Simulation summary

A neutral tantalum-on-titanium antisite in orthorhombic TiTaSi4 (F222) (36-atom cell, from the pure elements) was studied in PBE, where its ΔE_f equals 0.45 eV.

When Al0.5In0.5N (alloy, wurtzite, P63mc) is measured, the optical gap is 2.56 eV (film, sputtered on sapphire, degenerate n-type 10^20-10^21 cm-3, Burstein-Moss shifted). Within mBJ, trigonal InAlN2 (P3m1) (under +1.6% of biaxial strain in the (0001) plane (on the ordered crystal's own axes)) is found to have a calculated width of the largest electronic gap close to E_F of 1.952 eV and a calculated HOMO-LUMO gap of 1.952 eV.